DFT results

Within LAK on r2SCAN geometries, Ta-doped InGaZnO4 (R3m, 11.1% of Ga sites substituted, 1.4×10²¹ cm⁻³) (periodically doped crystal, Ga and Zn segregated by layer, neutral dopants, cell held at the pristine r2SCAN size and shape, no spin-orbit interaction) (remark: not checked against measurements) is found to have a mean energy of the second-lowest Ta d level in the conduction band (above the valence band edge) of 4.47 eV, a bottom of the second-lowest Ta d level in the conduction band (above the valence band edge) of 4.15 eV, a top of the second-lowest Ta d level in the conduction band (above the valence band edge) of 4.88 eV, a filling of the second-lowest Ta d level in the conduction band of 0.0 % and a share on Ta of the second-lowest Ta d level in the conduction band of 61 %. ZnO (P63mc) with Ta on 2.08% of the Zn sites (8.8×10²⁰ cm⁻³) (periodic array of neutral dopants, at the undoped r2SCAN lattice, site symmetry 3m, no spin-orbit coupling) was studied in TASK on r2SCAN geometries (remark: not checked against measurements), where its mean energy of the second-lowest Ta d level in the conduction band (above the valence band edge) equals 5.79 eV, its bottom of the second-lowest Ta d level in the conduction band (above the valence band edge) equals 5.68 eV, its top of the second-lowest Ta d level in the conduction band (above the valence band edge) equals 6.10 eV, its filling of the second-lowest Ta d level in the conduction band equals 0.0 % and its share on Ta of the second-lowest Ta d level in the conduction band equals 53 %. Within LAK on r2SCAN geometries, Ta-doped SnO2 (P42/mnm, 6.25% of Sn sites substituted, 1.7×10²¹ cm⁻³) (regularly spaced neutral dopants, constrained to the pristine r2SCAN cell, no SO coupling) (remark: not checked against measurements; dopant states pin the Fermi level, so the carrier count is an estimate) is found to have a mean energy of the second-lowest Ta d level in the conduction band (above the valence band edge) of 3.78 eV, a bottom of the second-lowest Ta d level in the conduction band (above the valence band edge) of 3.68 eV, a top of the second-lowest Ta d level in the conduction band (above the valence band edge) of 3.82 eV, a filling of the second-lowest Ta d level in the conduction band of 1 % and a share on Ta of the second-lowest Ta d level in the conduction band of 64 %. SnO2 (P42/mnm) with Ta on 3.12% of the Sn sites (8.6×10²⁰ cm⁻³) (periodic array of neutral dopants, at the undoped r2SCAN lattice, no spin-orbit coupling) was studied in LAK on r2SCAN geometries (remark: not checked against measurements), where its mean energy of the second-lowest Ta d level in the conduction band (above the valence band edge) equals 4.59 eV, its bottom of the second-lowest Ta d level in the conduction band (above the valence band edge) equals 4.42 eV, its top of the second-lowest Ta d level in the conduction band (above the valence band edge) equals 4.71 eV, its filling of the second-lowest Ta d level in the conduction band equals 0.0 % and its share on Ta of the second-lowest Ta d level in the conduction band equals 70 %.